DFT results

[PBEsol ΔSCF on r2SCAN+rVV10 geometries] dehydrated a-SiO2 surface carrying free OH groups (1.4 per nm²) alongside strained, exposed Si atoms, C atom (in C5HF6O2; bonded to H and 2 C) of reacted hexafluoroacetylacetone (enol) (split into C5HF6O2 (on Si) and H (on O)), coverage 0.69 per nm² (remark: not checked against measurements; one small patch, and a learned potential made the glass; the surface is metastable, as it has a lower form; other products may be lower): core-level C 1s binding-energy shift (relative to C bonded to H and 2 C in gaseous Hhfac) = -0.61 eV
[r2SCAN ΔSCF on r2SCAN+rVV10 geometries] hydroxylated α-Al2O3(0001) termination with 15.3 μ-OH/nm², C atom (bonded to 3 H and C; one of 2 alike) of intact adsorbed ZnEt2, coverage 0.73 per nm² (remark: not checked against measurements): core-level C 1s binding-energy shift (relative to C bonded to 3 H and C in gaseous ZnEt2) = -1.47 eV, initial-state part of the C 1s shift (relative to C bonded to 3 H and C in gaseous ZnEt2) = -0.56 eV, final-state (screening) part of the C 1s shift (relative to C bonded to 3 H and C in gaseous ZnEt2) = -0.91 eV
[r2SCAN ΔSCF on r2SCAN+rVV10 geometries] O-precovered Ru(0001) (0.25 ML, hcp sites, 2×2), C atom (in C8H13Pt; bonded to 3 H and C) of the adsorbed product of the step Pt(MeCp)Me3 → Pt(MeCp)Me2* + Me*, coverage 0.99 per nm² (remark: not checked against measurements; the product may have lower forms; the hole is probably overscreened in this small cell; a charge-transfer final state, so the main line may lie higher): core-level C 1s binding-energy shift (relative to C bonded to 3 H and C in gaseous Pt(MeCp)Me3, after adding the adsorbate-free surface's work function) = 0.09 eV, final-state (screening) part of the C 1s shift (relative to C bonded to 3 H and C in gaseous Pt(MeCp)Me3, after adding the adsorbate-free surface's work function) = -1.39 eV
[PBEsol ΔSCF on r2SCAN+rVV10 geometries] hydroxylated monoclinic HfO2(-111), with 2.3 terminal OH and 2.3 bridging OH per nm², C atom (in C6H17HfN2; bonded to 3 H and C; one of 2 alike) of the adsorbed product of the step O-Hf(NEtMe)3* → O-HfH(NEtMe)2* + MeN=CHMe (earlier: Hf(NEtMe)4 binds at O-H and loses NEtMe as HNEtMe), coverage 0.76 per nm² (remark: not checked against measurements; the product may have lower forms): core-level C 1s binding-energy shift (relative to C bonded to 3 H and C in gaseous Hf(NEtMe)4) = -0.14 eV
[r2SCAN ΔSCF on r2SCAN+rVV10 geometries] clean (110) surface of molybdenum, C atom (in CH2; bonded to 2 H, and to 3 Mo of the surface) of the adsorbed product of the step Me* → CH2* + H* (earlier: Me is adsorbed alone), coverage 0.89 per nm² (remark: not checked against measurements; the product may have lower forms): core-level C 1s binding-energy shift (relative to C bonded to 4 H in gaseous CH4, after adding the adsorbate-free surface's work function) = -2.87 eV, initial-state part of the C 1s shift (relative to C bonded to 4 H in gaseous CH4, after adding the adsorbate-free surface's work function) = 1.88 eV, final-state (screening) part of the C 1s shift (relative to C bonded to 4 H in gaseous CH4, after adding the adsorbate-free surface's work function) = -4.75 eV